Simulation summary

1. Cd2TaNbO7 (Imma): HSE06 calculated smallest valence-to-conduction band separation at the same k-point 4.04 eV
2. NiTe3 (P2/m): r2SCAN+rVV10 incompressibility 50 GPa
3. Sr2Pb6La4V5S22 (P-1), orbitals: La Pb S Sr V: r2SCAN+rVV10 layer exfoliation energy 33.8 meV/Å^2, La s contribution to the monolayer valence band maximum 0.00 %, contribution of lanthanum d orbitals to the top of the valence band of an isolated single layer 2 %, share of La f at the top of a free layer's filled states 0.00 %, Pb s contribution to the monolayer valence band maximum 17 %, relative Pb-p weight at the valence band edge of the isolated layer 6 %
4. PaV2Si2C (P4/mmm): PBEsol volume 14.0 Å³/atom
5. MgNi7Sn4O16(10-11) surface (R-3m): r2SCAN γ_surf 1.52 J m-2
6. Zn8P2SeS3Br2 (P-4): DD-r2SCANH with spin-orbit coupling calculated electronic band gap 3.17 eV
7. Ca4GeTe2 (I-42d): r2SCAN+rVV10 D_calc 4.02 g/cc, formation energy with respect to competing phases 53 meV/atom, cohesive energy 3.92 eV atom⁻¹
8. YPd6Sn (Fm-3m): PBEsol D_calc 10.88 g/cc, Fermi-level density of states 0.25 per eV per atom
9. TaPt5Zn (P4/mmm): PBEsol calculated electronic band gap 0.00 eV
10. cubic perovskite RbMgF3 (Pm-3m): r2SCAN energy gain upon hole self-trapping 1.31 eV, hole polaron level depth (ε_pol − E_VBM) 4.02 eV, energy barrier for small-polaron hopping of holes 0.12 eV
11. KFe4B4 (P4_2/n): r2SCAN volume 11.1 Å³/atom
12. beta-HfB2O5: HSE06 calculated smallest valence-to-conduction band separation at the same k-point 6.42 eV
13. K12BaY13SbS25 (R3): HSE06 calculated electronic band gap 1.97 eV
14. antiperovskite Ca3SnO(211) surface: r2SCAN γ_surf 0.99 J m-2
15. Sc5BiSb4 (P6_3/mmc): r2SCAN+rVV10 calculated electronic band gap 0.00 eV
16. LiThTl2 (Fm-3m): BEEF-vdW D_calc 9.85 g/cc, Fermi-level density of states 0.73 per eV per atom
17. Ti2Co2GeTe (P-4m2): r2SCAN shear modulus 91 GPa, elastic modulus (E) 229 GPa
18. Ta2VO6(100) surface (I4_1/amd): r2SCAN workfunction 3.54 eV
19. Mg2Zr3N5 (I4/mmm): r2SCAN total magnetic moment per atom 0.00 μ_B/atom
20. Sr12Al14O32Te (I-4): HSE06 calculated smallest valence-to-conduction band separation at the same k-point 2.55 eV, calculated fundamental gap including spin–orbit effects 2.35 eV
21. SrGd3YSi3O13 (P63): r2SCAN+U ΔSCF Stokes shift of the Ce³⁺ emission 0.48 eV
22. CsAgTe (Cmcm): r2SCAN+rVV10 D_calc 4.97 g/cc, formation energy with respect to competing phases 78 meV/atom, cohesive energy 2.83 eV atom⁻¹
23. ordered TlMg6Zn6Te6.5Se6.5 (R3): HSEsol calculated electronic band gap 1.19 eV
24. CsAgHfSe2S (Pnma): r2SCAN+rVV10 incompressibility 41 GPa